First-principles data

Within LDA, Ba2SSe3 (space group Pc) is found to have a polycrystalline transverse sound velocity of 1.602 km s⁻¹ and an elastic Debye temperature θ_D of 172.9 K.
CdPbS2(10-10) (space group R-3m) (5.8 Å slab) was studied in SCAN, where its electron affinity equals 3.85 eV.
HfO2(010) (space group P21212) (7.7 Å slab) was studied in HSEsol, where its electron affinity equals 1.57 eV. Measurements on HfO2 (phase not stated) find an electron affinity of 2.5 eV.
Within PBEsol, a neutral native Mn interstitial (Mn_i) in As2MnO6 (space group P-31m) (27 atoms per supercell) is found to have a calculated ε(lowest unoccupied) − ε(highest occupied) of 0.000 eV.
Within PET-OMat-S (machine-learned potential), phenacite-type Ge3N4(0001) (4.6 Å slab) is found to have an E_surf of 2.00 J/m².
GeSi5Sn2 (space group P3m1) was studied in r²SCAN, where its mass density equals 3.921 g/cm³, its average nearest-neighbor distance ⟨d_NN⟩ equals 2.450 Å, its a-axis length equals 4.057 Å, its lattice parameter c equals 13.38 Å, its average distance d_avg from Ge to the 4 nearest atoms equals 2.448 Å and its average distance d_avg from Si to the 4 nearest atoms equals 2.482 Å.
A N dopant on an O site (N_O) in rutile-type O2Si (with 25% nitrogen) was studied in WC, where its net spin magnetisation per cell equals 0.991 μB and its largest on-site spin moment equals 0.560 μB.
Within PBEsol, a Zr dopant on a Nb site (Zr_Nb) in BaNbS3 (space group P63/mmc) (sublattice concentration 1/6) (remark: doubtful) is found to have a density of states within about 0.4 eV of the Fermi energy of 0.217 states/eV per atom.
Within PBEsol0, a sheet of CdCl2-type CoCl2 (space group R-3m) (2 layers) is found to have a net spin moment of 1.00 μB/atom.
A neutral Hf-on-La antisite (Hf_La) in Hf2LaO7Y (space group Imma) (44 atoms per supercell) was studied in PBEsol, where its average nearest-neighbor outward relaxation at the defect site equals -0.219 Å and its displacement d_max of the most displaced host atom equals 0.266 Å.
Within optB88-vdW, a sheet of PtS2 (space group P-3m1) (2 layers) is found to have a cleaving energy of 0.43 J/m².
Within r²SCAN, Pb6S3SeTe2(100) (space group C2/m) (13.2 Å slab) (remark: doubtful: it includes the strain energy of another functional's geometry) is found to have an E_surf of 0.30 J/m².